- amorphous Al2O3 with 7.2 OH per nm², O atom (bonded to C, and to Al of the surface) of intact adsorbed acetone, coverage 0.90 per nm²: HSE06 ΔSCF on r²SCAN+rVV10 geometries (remark: one small patch, and a learned potential made the glass; the surface is metastable, as it has a lower form; less sure, as electrons probably drifted into a level that the hole pulls down) BE(O 1s) relative to E_vac of the surface prior to adsorption (single-line experimental calibration) 538.70 eV, O 1s chemical shift referenced to the substrate's own O 1s line 2.71 eV
- hydroxylated monoclinic HfO2(-111), with 2.3 terminal OH and 2.3 bridging OH per nm², surface O atom (bonded to 3 Hf; 2.0 Å below the surface's top heavy atom; one of 3 alike): r²SCAN ΔSCF on r²SCAN+rVV10 geometries (remark: its lab check passed, but had no case like this) O 1s photoelectron peak position on a vacuum-referenced binding-energy scale calibrated with one experimental line 534.75 eV, O 1s chemical shift referenced to the substrate's own O 1s line -0.45 eV, ΔBE_initial(O 1s) vs. substrate peak -0.62 eV, final-state relaxation term in BE(O 1s) − BE(substrate O 1s) 0.17 eV
- α-cristobalite SiO2(101) slab with single (Q3) silanols at a coverage of 4.9 nm⁻², surface O atom (bonded to Si, and to Hf of the adsorbate; 0.4 Å below the adsorbate-free surface's top heavy atom) beside the adsorbed product of the step Hf-O-H* + GaMe3 → Hf-O-GaMe2* + CH4 (earlier: HfCl4 binds at O-H and loses Cl as HCl, then H2O replaces the grafted group's Cl with OH, releasing HCl (three times)), adsorbate coverage of 0.61 per nm²: PBEsol ΔSCF on r²SCAN+rVV10 geometries (remark: its lab check passed, but had no case like this; the product may have lower forms) BE(O 1s) relative to E_vac of the surface prior to adsorption (single-line experimental calibration) 537.20 eV, O 1s chemical shift referenced to the substrate's own O 1s line -0.74 eV